Sr4MoWCr2O12 (I4/mmm)
functional: LDA
remark: not the ground state
mass per unit volume: 6.681 g cm⁻³
mean nearest-neighbour distance: 2.052 Å
unit-cell parameter a: 5.486 Å
lattice parameter c: 15.30 Å
average distance d_avg from Mo to the 6 nearest atoms: 1.944 Å
average distance d_avg from W to the 6 nearest atoms: 1.928 Å

BiSbS₃ (#8)
functional: r2SCAN+D3(BJ)
mass per unit volume: 5.533 g cm⁻³
mean nearest-neighbour distance: 2.538 Å
unit-cell parameter a: 14.44 Å
b lattice parameter: 3.848 Å
lattice parameter c: 9.265 Å
interaxial angle β in the conventional cell: 95.29 deg

PbCs₂GeI₆ (#26)
functional: LDA
mass per unit volume: 5.521 g cm⁻³
mean nearest-neighbour distance: 3.157 Å
unit-cell parameter a: 4.513 Å
b lattice parameter: 17.12 Å
lattice parameter c: 10.18 Å
average distance d_avg from Ge to the 6 nearest atoms: 3.008 Å

B2PN (P-4m2)
functional: PBE
mass per unit volume: 3.154 g cm⁻³
mean nearest-neighbour distance: 1.740 Å
average distance d_avg from N to the 4 nearest atoms: 1.689 Å
average distance d_avg from P to the 4 nearest atoms: 1.894 Å

Al3InP4 (P-43m)
functional: PBE
mass per unit volume: 3.000 g cm⁻³
mean nearest-neighbour distance: 2.415 Å
unit-cell parameter a: 5.614 Å
average distance d_avg from In to the 4 nearest atoms: 2.538 Å
average distance d_avg from Al to the 4 nearest atoms: 2.397 Å

CsGeCl₃ (#11)
functional: PBEsol
mass per unit volume: 3.175 g cm⁻³
mean nearest-neighbour distance: 2.561 Å
unit-cell parameter a: 5.963 Å
b lattice parameter: 7.069 Å
lattice parameter c: 8.066 Å
interaxial angle β in the conventional cell: 106.4 deg
lab value: CsGeCl3 (hexagonal): density = 3.15 g/cm³ (298 K)

Cd2GeSiO6 (R3)
functional: PBE
mass per unit volume: 6.191 g cm⁻³
mean nearest-neighbour distance: 1.913 Å
unit-cell parameter a: 5.069 Å
lattice parameter c: 15.24 Å
average distance d_avg from Cd to the 3 nearest atoms: 2.211 Å

Sn₂CuCoAu₄ (#107)
functional: PBEsol
mass per unit volume: 14.09 g cm⁻³
mean nearest-neighbour distance: 2.724 Å
unit-cell parameter a: 4.861 Å
lattice parameter c: 11.45 Å
average distance d_avg from Cu to the 10 nearest atoms: 2.803 Å
average distance d_avg from Co to the 10 nearest atoms: 2.793 Å

Al₄In₄P₄SbAs₃ (#8)
functional: PBEsol
mass per unit volume: 4.334 g cm⁻³
mean nearest-neighbour distance: 2.453 Å
unit-cell parameter a: 14.28 Å
b lattice parameter: 8.253 Å
lattice parameter c: 8.253 Å
interaxial angle β in the conventional cell: 125.2 deg

SnZr₂SiO₈ (#2)
functional: PBEsol
mass per unit volume: 5.635 g cm⁻³
mean nearest-neighbour distance: 1.908 Å
unit-cell parameter a: 4.713 Å
b lattice parameter: 5.518 Å
lattice parameter c: 5.563 Å
average distance d_avg from Zr to the 6 nearest atoms: 2.094 Å

willemite-II Si₃N₄
functional: PBEsol
mass per unit volume: 3.465 g cm⁻³
mean nearest-neighbour distance: 1.747 Å
unit-cell parameter a: 6.455 Å
average distance d_avg from Si to the 4 nearest atoms: 1.747 Å
lab value: Si3N4 (hexagonal): density = 3.2 g/cm³ (293 K)

Pd₃NiIr₄Ge₃Si₅ (#6)
functional: PBEsol
mass per unit volume: 10.78 g cm⁻³
mean nearest-neighbour distance: 2.410 Å
unit-cell parameter a: 6.074 Å
b lattice parameter: 3.490 Å
lattice parameter c: 10.94 Å
interaxial angle β in the conventional cell: 90.16 deg

ordered Cd₀.₂₅Hg₀.₇₅Te (#215)
functional: PBEsol
mass per unit volume: 7.396 g cm⁻³
mean nearest-neighbour distance: 2.810 Å
unit-cell parameter a: 6.503 Å
average distance d_avg from Cd to the 4 nearest atoms: 2.805 Å
average distance d_avg from Hg to the 4 nearest atoms: 2.819 Å

ordered Al₀.₇₅In₀.₂₅Sb (#215)
functional: r2SCAN
mass per unit volume: 4.595 g cm⁻³
mean nearest-neighbour distance: 2.702 Å
unit-cell parameter a: 6.272 Å
average distance d_avg from In to the 4 nearest atoms: 2.805 Å
average distance d_avg from Al to the 4 nearest atoms: 2.688 Å

SrCaTi2O6 (I-42m)
functional: PBEsol
mass per unit volume: 4.646 g cm⁻³
mean nearest-neighbour distance: 2.057 Å
unit-cell parameter a: 5.407 Å
lattice parameter c: 7.809 Å
average distance d_avg from Sr to the 12 nearest atoms: 2.735 Å
average distance d_avg from Ca to the 12 nearest atoms: 2.728 Å

Y2Sc3InAl2N8 (Pm)
functional: PBEsol
mass per unit volume: 5.396 g cm⁻³
mean nearest-neighbour distance: 2.215 Å
unit-cell parameter a: 5.533 Å
b lattice parameter: 3.200 Å
lattice parameter c: 10.47 Å
interaxial angle β in the conventional cell: 99.95 deg

Zn₃Cd₂MgO₆ (#5)
functional: PBE
mass per unit volume: 5.482 g cm⁻³
mean nearest-neighbour distance: 2.032 Å
unit-cell parameter a: 10.67 Å
b lattice parameter: 4.787 Å
lattice parameter c: 6.759 Å
interaxial angle β in the conventional cell: 108.2 deg

AlGaInPAs₂ (#9)
functional: PBEsol
mass per unit volume: 4.625 g cm⁻³
mean nearest-neighbour distance: 2.429 Å
unit-cell parameter a: 7.004 Å
b lattice parameter: 12.18 Å
lattice parameter c: 6.994 Å
interaxial angle β in the conventional cell: 109.2 deg

Pb₃Ag (#225)
functional: r2SCAN
mass per unit volume: 10.88 g cm⁻³
mean nearest-neighbour distance: 3.307 Å
unit-cell parameter a: 7.636 Å
average distance d_avg from Pb to the 8 nearest atoms: 3.307 Å
average distance d_avg from Ag to the 8 nearest atoms: 3.307 Å

FeHfCu₆Sb₄ (#107)
functional: PBE
mass per unit volume: 8.598 g cm⁻³
mean nearest-neighbour distance: 2.669 Å
unit-cell parameter a: 5.755 Å
lattice parameter c: 12.86 Å
average distance d_avg from Fe to the 9 nearest atoms: 2.795 Å
average distance d_avg from Hf to the 9 nearest atoms: 2.834 Å

HgCdAg₂As₂S₆ (#1)
functional: r2SCAN
mass per unit volume: 5.329 g cm⁻³
mean nearest-neighbour distance: 2.349 Å
unit-cell parameter a: 6.593 Å
b lattice parameter: 6.595 Å
lattice parameter c: 7.799 Å
average distance d_avg from Hg to the 4 nearest atoms: 2.626 Å

BaMoAs2O8 (C2/m)
functional: PBEsol
mass per unit volume: 4.699 g cm⁻³
mean nearest-neighbour distance: 1.818 Å
unit-cell parameter a: 8.365 Å
b lattice parameter: 5.563 Å
lattice parameter c: 7.783 Å
interaxial angle β in the conventional cell: 94.09 deg

PbSi₂N₄ (#6)
functional: PBEsol
mass per unit volume: 6.230 g cm⁻³
mean nearest-neighbour distance: 1.830 Å
unit-cell parameter a: 7.611 Å
b lattice parameter: 3.091 Å
lattice parameter c: 8.059 Å
interaxial angle β in the conventional cell: 116.1 deg

AlGa₄Y₃N₈ (#21)
functional: PBEsol
mass per unit volume: 6.229 g cm⁻³
mean nearest-neighbour distance: 2.051 Å
unit-cell parameter a: 6.522 Å
b lattice parameter: 8.476 Å
lattice parameter c: 6.604 Å
average distance d_avg from Ga to the 6 nearest atoms: 2.223 Å